## am-Ga₂O₃, O atom (bonded to 3 Ga; 3.99 Å from the defect) at an O vacancy holding one H (charge +1; as H on metal; the missing O was bonded to 3 Ga; nearest metals Ga at 1.8 Å, Ga at 1.8 Å, Ga at 2.6 Å, Ga at 3.1 Å and Ga at 3.4 Å)
HSE06 on r2SCAN geometries results
remark: such values missed their lab check; a learned potential made the glass
C_Q(¹⁷O): 6.18 MHz

## amorphous indium gallium zinc oxide with an atomic ratio of In:Ga:Zn = 10:1:1, O atom (neighbours Ga at 1.89 Å (which has 4 O), Zn at 2.17 Å (4 O), In at 2.18 Å (5 O), In at 2.32 Å (5 O); 2.42 Å from the defect) at an O vacancy (charge +2; the missing O was bonded to 2 In, 1 Ga and 1 Zn; nearest metals Zn at 1.9 Å, In at 2.3 Å, In at 2.5 Å, Ga at 2.5 Å and Ga at 3.6 Å), 1 eV broadening, energy scale calibrated to ZnO's measured peak
LAK with a full core hole on r2SCAN geometries results
remark: not checked against measurements; a learned potential made the glass
peak absorption cross section at the oxygen K edge (1st peak out of 3): 1.00 Mb
cross section at the 2nd of 3 maxima in the O K-edge NEXAFS: 0.92 Mb
O K-edge XANES peak cross-section (peak 3 of 3): 0.52 Mb